Calculated properties

According to DFT (r2SCAN), Ca2Cu3Ga6 (No. 189) has an electric field gradient (EFG) V_zz at copper nuclei of -1.56 ×10²¹ V/m², a Cu quadrupolar asymmetry parameter η_Q of 0.13, a Cu NQCC (absolute value) of 8.30 MHz and a max. NQR freq. (Cu) of 4.16 MHz. According to DFT (r2SCAN), Pd4SrTe2 (No. 136) has a Pd NQCC (absolute value) of 27.6 MHz, a max. NQR freq. (Pd) of 8.29 MHz, an electric field gradient (EFG) V_zz at tellurium nuclei of -39.5 ×10²¹ V/m² and a Te quadrupolar asymmetry parameter η_Q of 0.52. According to r2SCAN+rVV10, Ba2Bi5Pd (No. 107) has an unscreened intraband plasma energy of 3.79 eV, a lowest of the three principal unscreened plasma energies of 3.05 eV, a lowest plasmon frequency of 10.08 eV, a −Re(ε)/Im(ε) at a wavelength of 633 nm of 0.48, a percentage of solar radiation absorbed by an opaque slab of 39 % and a visible light transmission (VLT) through a 10 nm film of 34 %. According to DFT (r2SCAN), SrAgAlGe2 (I-4m2) has a Bader partial charge averaged over Sr sites of 1.39 e, a Bader partial charge averaged over Ag sites of -0.38 e, a Bader partial charge averaged over Al sites of 1.38 e and a Bader partial charge averaged over Ge sites of -1.19 e.